orthorhombic BeGeN₂ (010) in Pna2₁, film thickness 5.9 Å
functional: HISS+SOC
ionization potential (IP): 7.33 eV

hexagonal Au₂Sr₂PAs (11-20) in P-6m2, film thickness 6.6 Å
functional: r2SCAN+SOC
ionization potential (IP): 3.94 eV

monoclinic Al₂O₃ (alumina) in P2₁/c, (010) surface plane, film thickness 18.0 Å
functional: WC
ionization potential (IP): 7.31 eV

GeP (germanium phosphide), As incorporated on the P sublattice (AsP) in a sheet, 1 of 18 replaced
functional: SCAN
ionization potential (IP): 5.90 eV

monoclinic CuBaBSe₃ (100) in C2/m, film thickness 10.3 Å
functional: rev-vdW-DF2
remark: doubtful: the cells may differ in a second way, such as a distortion that only some of them made, so their differences needn't come from the stated change
ionization potential (IP): 3.75 eV

Bi3InSb2Te9, neutral Te vacancy (site 2 of 9) in a sheet, 30-atom cell
functional: MS1
remark: doubtful
ionization potential (IP): 4.59 eV

beta-potassium borohydride (001), film thickness 6.5 Å
functional: GGA-PBEsol
ionization potential (IP): 6.60 eV

rhombohedral Ga₄InN₂As₃ (11-20) in R3m, film thickness 3.7 Å
functional: HSEsol
ionization potential (IP): 5.96 eV